DFT results

When an As–Cl defect pair (As_Si–Cl_C) in 4H-silicon carbide (4H polytype, charge -1, spin 1/2, on the hexagonal site of C and the hexagonal site of Si, about C1 symmetry, nucleus: Si with 3 C at 1.83 to 1.84 Å and 1 Cl at 2.40 Å, with the most spin) is calculated with PBEsol on HSE06 geometries, the ∫(ρ↑ − ρ↓) dV over the atom's Voronoi cell is 0.215 electrons.
When a La–Nb defect pair (La_Hf–Nb_Hf) in monoclinic hafnium oxide in P21/c (charge -1, spin 1/2, about C1 symmetry, nucleus: Nb with 7 O at 1.97 to 2.27 Å, part of the defect and with the most spin) is calculated with DD-PBE0 on HSE06 geometries, the ∫(ρ↑ − ρ↓) dV over the atom's Voronoi cell is 0.753 electrons.